DFT results

Ag2MnSnS4 in I-42m / DFT-r2SCAN / length of lattice vector a 5.614 Å / unit-cell edge length c 11.97 Å
Y2Ag2Te3S in Cm / DFT-r2SCAN / compression modulus 51 GPa
Al<sub>6</sub>CoSi<sub>2</sub> in P31m, neutral aluminum vacancy (12-fold site), 27-atom supercell, elemental reference states / DFT-r2SCAN / E<sub>form</sub> 1.7 eV
ordered AlP<sub>0.5</sub>As<sub>0.5</sub>(100) surface in Pmn2<sub>1</sub>, 3.9-Å-thick slab / DFT-HSE06 / surface energy per unit area 0.7 J/m2
Si<sub>2</sub>TiW(100) surface in Pmn2<sub>1</sub>, 7.9-Å-thick slab / rev-vdW-DF2 / work function 4.6 eV
ordered Mg<sub>0.5</sub>Hg<sub>0.5</sub>Se(110) surface in I-42d, 4.2-Å-thick slab / DFT-PBEsol / ionization potential (IP) 5.8 eV
C<sub>2</sub>N<sub>2</sub>NbZr<sub>3</sub> in R-3m, neutral zirconium-on-niobium antisite defect, 32-atom supercell, elemental reference states / r²SCAN+SOC / E<sub>form</sub> -0.6 eV
NiYb(010) surface in Pnma, 11.7-Å-thick slab / DFT-PBEsol (remark: doubtful) / surface energy per unit area 1.4 J/m2
Ca2Pt3AuGe4 in P-4m2 / DFT-PBEsol / D(E) averaged from about 0.4 eV below to about 0.4 eV above E<sub>F</sub> 0.428 states/eV per atom
Cd<sub>2</sub>F<sub>5</sub>K in Immm, neutral fluorine vacancy (3-fold site), calculated in a cell of 32 atoms / DFT-r2SCAN / average outward breathing displacement of the defect's nearest neighbours 0.065 Å / largest displacement magnitude among host-lattice atoms 0.237 Å
AuCu<sub>2</sub>Pd<sub>4</sub>Sn in Amm2 / mBEEF (remark: doubtful: it includes the strain energy of another functional's geometry) / ΔE<sub>mix</sub> vs. P-6m2 Cu<sub>6</sub>AuSn and P-6m2 Pd<sub>6</sub>AuSn -100.6 meV per atom
CoScSi<sub>2</sub>Ti(010) surface in C2/m, 5.8-Å-thick slab / DFT-r2SCAN / average nearest-neighbor distance 2.361 Å / height difference between the highest and lowest nuclei in the film 4.391 Å / separation of the closest pair of atoms 2.151 Å